With harmonic transition-state theory on optB88-vdW//rev-vdW-DF2, we obtain for the surface reaction HCOO_ads → CO$_{2}$_ads + H_ads on single-crystal Ru(10$\bar{1}$5) (remark: the same calculation in rev-vdW-DF2 missed its lab check on barriers) a log10 of the forward rate constant in s⁻¹ at 200 °C of 1.2, a log10 of the forward rate constant in s⁻¹ at 300 °C of 3.2, a log10 of the forward rate constant in s⁻¹ at 400 °C of 4.6 and a common logarithm of the rate constant of the back reaction in s⁻¹ per site, at 300 °C and unit coverages of 4.1.